Simulation summary

Task: estimate the HSE06 on r2SCAN geometries result for a Ga atom (bonded to 5 O; to 4 O without the defect; 2.39 Å from the defect) at interstitial H (charge +1; as a hydroxyl; nearest metals Ga at 2.4 Å, Ga at 2.4 Å, Ga at 2.8 Å, Zn at 2.9 Å and Ga at 3.0 Å) in amorphous ternary oxide containing gallium and zinc in a mole ratio of 5 to 1 (remark: such values missed their lab check; a learned potential made the glass; the sign means little, as η is near 1).
Answer: ⁷¹Ga NMR quadrupolar coupling parameter C_Q -11.3 MHz

Task: estimate the HSE06 on r2SCAN geometries result for a Ga atom (bonded to 4 O; to 5 O without the defect; 3.88 Å from the defect) at an O vacancy (charge 0; the missing O was bonded to 1 In and 2 Ga; nearest metals Ga at 1.3 Å, Ga at 1.4 Å, In at 2.6 Å, Ga at 3.3 Å and In at 3.7 Å) in amorphous In-Ga oxide (In:Ga = 1:5) (remark: such values missed their lab check; a learned potential made the glass; the sign means little, as η is near 1).
Answer: ⁷¹Ga NMR quadrupolar coupling parameter C_Q -15.2 MHz